Task: estimate the PBEsol ΔSCF on r²SCAN+rVV10 geometries result for a Ti atom (in C6H18N3Ti; bonded to 3 N, and to Ge of the surface) of the adsorbed product of the step Ge-H* + Ti(NMe2)4 → Ge-Ti(NMe2)3* + HNMe2 on Ge(100)-(2×1), with one H on each dimer atom (coverage 0.78 per nm²) (remark: its lab check passed, but had no case like this; its calibration, in a metal, may not carry over; the product may have lower forms; less sure, as electrons probably drifted into a level that the hole pulls down; less sure for a transition metal in a compound).
Answer: Ti 2p3/2 binding energy (referenced to the vacuum level of the adsorbate-free surface, calibrated to one measured line) 459.91 eV

Task: estimate the binary-encounter-Bethe (BEB) theory on G0W0 levels//ωB97X-D3(BJ) result for gaseous S(NH2)2 (name: diamidosulfur) (remark: not checked against measurements).
Answer: total cross section for ionization by electron impact at 10 eV 0.159 Å², total cross section for ionization by electron impact at 12 eV 0.859 Å², total cross section for ionization by electron impact at 15 eV 2.06 Å², total cross section for ionization by electron impact at 20 eV 4.00 Å², total cross section for ionization by electron impact at 30 eV 6.85 Å² and total cross section for ionization by electron impact at 50 eV 9.14 Å²

Q: What does r²SCAN on HSE06 geometries give for an oxygen divacancy in zircon-type ZrSiO4 (charge -1, spin 1/2, about C2 symmetry, nucleus: O with 1 Si at 1.62 Å and 2 Zr at 2.13 to 2.26 Å, 3.96 Å from the atom with the most spin, mean of 2 alike) (remark: this charge is never the stable one; in a test radical the isotropic part was over 25% off the all-electron value)?
A: The isotropic hyperfine interaction with the oxygen-17 nucleus is -8.63 MHz and the A_dip(¹⁷O) (A∥ = A_iso + 2A_dip) is -1.35 MHz.

Q: What does harmonic transition-state theory on optB88-vdW//rev-vdW-DF2 give for the step MoCl5* + SiI3* → MoCl4* + SiClI3* on the Si-terminated (10-11) facet of hexagonal MoSi2 (remark: the same calculation in rev-vdW-DF2 missed its lab check on barriers; the surface itself rearranges; the path may rise further; a much lower path may exist; only an estimate, as no saddle converged)?
A: The common logarithm of the rate constant of the back reaction in s⁻¹ per site, at 300 °C and unit coverages is 4.6.

Task: estimate the r²SCAN+rVV10 result for a 5-atom Zn cluster on bare GaN(10-10) (lowest flat-lying form).
Answer: shortest intracluster Zn–Zn distance 2.39 angstrom, closest contact with a surface N atom 1.95 angstrom, net Bader charge of the cluster 1.33 e, net Hirshfeld spin moment of the cluster 0.0 μB and cluster–substrate binding energy excluding the relaxation of the detached cluster (positive = bound) 6.70 eV

Q: What does HSE06-D3(BJ)//r²SCAN+rVV10 give for the reaction Cr(acac)* + 2 F* → Cr vacancy + CrF2(acac)(g) at a top Cr atom (originally bonded to 5 F) on CrF3(01-12) at its fivefold site (1.27 nm² supercell) (remark: not checked against measurements; includes a rearrangement of the surface)?
A: The desorption energy (E_des) of the etch product is 6.34 eV.

Q: What does r2SCAN give for a H interstitial in alpha-SnO (charge +1, C1 but nearly Cs symmetry, local vibrational mode: the 3rd highest of 3, a bend or wag of H across its bond to O) (remark: the structure may be metastable in r2SCAN)?
A: The Δω_harm (H→D at the defect) is -210.8 cm⁻¹, the ν(H)/ν(D) (harmonic, H → D at the defect) is 1.356 and the harmonic isotopic shift on replacing ¹⁶O with ¹⁸O at a site 0.99 Å from the defect's H is -1.8 cm⁻¹.

Task: estimate the harmonic transition-state theory on RPBE//rev-vdW-DF2 result for the reaction IrO(MeCp)* → Ir(MeCp)* + O* on Ir(111) (remark: an adsorbate's ring lies on the surface, and has nearly left its metal).
Answer: base-10 logarithm of the forward reaction rate constant in s⁻¹ at 200 °C 13.0, base-10 logarithm of the forward reaction rate constant in s⁻¹ at 300 °C 13.1 and base-10 logarithm of the forward reaction rate constant in s⁻¹ at 400 °C 13.1

Task: estimate the r²SCAN ΔSCF result for an O atom (neighbours Ga at 1.81 Å (which has 4 O), Ga at 1.84 Å (4 O), Zn at 2.11 Å (4 O); 3.52 Å from the defect) at an O vacancy (charge +2; the missing O was bonded to 2 Ga and 1 Zn; nearest metals Zn at 2.5 Å, Ga at 2.9 Å, Ga at 2.9 Å, Zn at 2.9 Å and Ga at 3.1 Å) in amorphous Ga-Zn oxide (Ga:Zn = 1:1) (remark: not checked against measurements; a learned potential made the glass; includes a lasting rearrangement of the glass; without the cell's charged background, about 0.2 eV higher per unit of positive charge).
Answer: XPS chemical shift ΔE_b of the O 1s level relative to its mean in the defect-free film -0.42 eV

Q: What does PBEsol give for substitutional Y (W site) at the mixed-character 1/2⟨111⟩ dislocation with 71° between line and Burgers vector in W (space group #229) (1/2⟨111⟩(110) slip system, dislocation line along ⟨111⟩, one defect every 8.2 Å along the dislocation)?
A: The bulk value of the shortest Y bond length is 2.79 angstrom and the Löwdin atomic charge on Y (bulk) is -0.44 e.

Task: estimate the rev-vdW-DF2 result for the reaction Co(tmeda)Cl2* → Co(CH3N(CH2)CH2CH2N(CH3)CH3)Cl2* + H* on Co/Si-terminated CoSi(100) precovered with 14.1 Si per nm² (1.56 nm² cell, tmeda: tetramethylethylenediamine) (remark: this method missed its lab check on clean surfaces' barriers; the surface itself rearranges).
Answer: energy of the activated complex relative to the reactant in the gas phase -0.58 eV

Q: What does PBEsol on r²SCAN geometries give for vacancy-mediated Sn diffusion in Nb4N3 (niobium nitride) (space group #139) (substitutional on the Nb site, paired with V_Nb) (remark: not checked against measurements; the host rearranges differently round the pair and the lone vacancy)?
A: The solute–vacancy binding energy (positive = attractive) is 0.78 eV.

Q: What does r²SCAN on rescaled RPBE geometries give for an I interstitial in Ni (space group #225) (ferromagnetic, most favourable site, I supplied by gas-phase I2) (remark: not checked against measurements; the lowest interstitial has a host atom off its site, which may take a high barrier to reach; in the undisturbed crystal it would dissolve less, bind to vacancies more strongly and perhaps move faster; the small cell strains the interstitial, raising its energy; this functional tends to overestimate metals' moments)?
A: The solution energy E_sol excluding zero-point energy is 7.75 eV and the ZPE-corrected solution energy (ZPE from RPBE) is 7.77 eV.

Q: What does DD-r²SCAN give for a N-on-O substitution in tetragonal GeO2 (M_tot = 1 μ_B at q = +2, M_tot = 0 μ_B at q = +1, metastable state at q = +2) (remark: one charge is never the lowest (negative U))?
A: The E(+/2+) - E_VBM is 1.27 eV and the E_CBM - E(+/2+) is 3.73 eV.

Task: estimate the r2SCAN result for the Ti→W substitution at the coincident-site-lattice interface of C54 TiSi2(001) and Ru(0001) (substituting on the most compressed Ti site, one solute atom per 0.79 nm², matched at 1:3 surface cells, rotated by 29.9°, Ru strained by 2% and 1.4%, with a the shortest axis and c the longest) (remark: not checked against measurements; an idealized interface, with no sites tried inside the Ru).
Answer: ΔE_seg from a substitutional site in bulk TiSi2 (negative = attractive) 0.38 eV

Task: estimate the RPBE on rescaled r²SCAN geometries result for a free-standing 0.78 nm diameter [110] nanowire of ScAl (space group Pm-3m) (12 atoms per repeat, as Al6Sc6, 300 K, current along the wire) (remark: not checked against measurements).
Answer: ballistic conductance 1.20 G₀, conductance per unit cross-section in the ballistic limit 0.188 ×10¹⁵ S/m², ballistic G/A as a fraction of the bulk value 0.485, electrical conductivity normalized to the bulk value for the same constant relaxation time 0.231 and relative contribution of the majority spin channel to the total ballistic conductance 53 %

Q: What does LC-ωPBE-D3(BJ)/SMD//B3LYP-D4 with no outer waters give for the aqueous-phase complex formation equilibrium [Ti(H2O)6]³⁺ + C2H4NO2⁻ ⇄ [Ti(C2H5NO2)(OH)(H2O)4]²⁺ + H2O (ligand, in any protonation state: glycinate) (remark: the same calculation in ωB97M-V/SMD missed its lab check; the method's mean absolute error on like measurements is 10.4 log units)?
A: The log10 K_assoc at T = 25 °C is 22.5.

Q: What does r2SCAN give for interstitial W in alpha-Al2O3 (space group R-3c) (net spin 1 μB at charge +1 and 0 μB at charge 0) (remark: such energies were too low in their lab check)?
A: The vertical optical emission energy, conduction band to defect, charge +1 before capture is 0.63 eV, the vertical photoionisation energy for electron release from charge state 0 is 2.80 eV, the vertical emission energy for radiative capture of a hole by the defect in charge state 0 is 4.36 eV and the optical ionization energy (vertical) for hole detrapping from charge +1 is 6.52 eV.

Task: estimate the HSE06 result for a Mg-on-Ga substitution paired with a Zn-on-Ga substitution in β-Ga2O3 (space group #12) (charge -1, spin 1/2, on the Ga site with 4 O at a mean 1.84 Å and the Ga site with 6 O at a mean 2.00 Å, about C1 symmetry, nucleus: O with 3 Ga at 1.86 to 1.99 Å, 2.53 Å from the atom with the most spin).
Answer: ¹⁷O HFC principal value A_ii (lowest in magnitude) -8.62 MHz, ¹⁷O principal hyperfine coupling constant (middle by magnitude) -8.68 MHz, ¹⁷O HFC principal value A_ii (greatest in magnitude) -73.2 MHz and core-polarization contribution to the ¹⁷O isotropic hyperfine coupling constant 18.2 MHz

Task: estimate the ωB97M-V//ωB97X-D3(BJ) result for the gas-phase ion-pair formation e⁻ + Ta(NMe2)2 → Ta(NMe2)⁻ + NMe2⁺ (rearranged) + e⁻ (remark: not checked against measurements).
Answer: minimum energy thermochemically required for the reaction at 0 K 9.47 eV

Q: What does r2SCAN give for an O atom (bonded to 2 In and 2 Zn; 2.80 Å from the defect) at an O vacancy holding two H (charge +2; as one H on metal and a hydroxyl; the missing O was bonded to 2 In and 1 Zn; nearest metals Zn at 1.9 Å, In at 2.0 Å, In at 2.0 Å, In at 3.2 Å and Zn at 3.9 Å) in amorphous In-Zn mixed oxide with a molar In-to-Zn ratio of 1:2 (remark: not checked against measurements; a learned potential made the glass; without the cell's charged background, about 0.2 eV higher per unit of positive charge; with the core hole its sign may differ)?
A: The O 1s XPS binding energy shift (initial-state approximation) referenced to the mean of all O sites in the defect-free film is 0.59 eV and the initial-state ΔBE(O 1s) vs. the same atom without the defect is 0.42 eV.

Q: What does HSE06 on r²SCAN geometries give for an O atom (bonded to 1 In and 3 Zn; 3.44 Å from the defect) at an O vacancy (charge +2; the missing O was bonded to 2 Ga and 2 Zn; nearest metals Ga at 2.1 Å, Zn at 2.2 Å, Zn at 2.4 Å, Ga at 2.4 Å and Zn at 3.2 Å) in non-crystalline In–Ga–Zn oxide with [In]:[Ga]:[Zn] = 2:1:3 (remark: such values missed their lab check; a learned potential made the glass; the sign means little, as η is near 1)?
A: The nuclear quadrupole coupling constant C_Q of ¹⁷O is 1.26 MHz.

Q: What does HSE06 give for the O2 interstitial in amorphous In-Ga oxide with a cation ratio of In:Ga = 1:5 (at a void-edge site hosting molecular O2 (S = 1) at q = 0, neither O coordinated to a metal, E_F = E_C, O2 gas reference) (remark: a learned potential made the glass; not checked against measurements, and a related check on crystals missed; without dispersion; one site in one model)?
A: The E_f (q = 0) is 0.69 eV, the E_f (q = -1) is 0.20 eV and the E_f (q = -2) is -0.74 eV.

Task: estimate the HSE06 result for a W-on-In substitution paired with a vacant In site in bixbyite In2O3 (charge +1, spin 1/2, on the In site with 6 O at a mean 2.18 Å and the In site with 6 O at a mean 2.19 Å, about C1 symmetry, nucleus: In with 6 O at 2.15 to 2.20 Å, 4.51 Å from the atom with the most spin) (remark: this charge is never the stable one; the isotropic part lacks core polarization).
Answer: ¹¹⁵In HFC tensor principal value closest to zero -18.8 MHz, A(¹¹⁵In) principal value (second largest in magnitude) -21.9 MHz and principal ¹¹⁵In hyperfine coupling constant of largest magnitude -22.1 MHz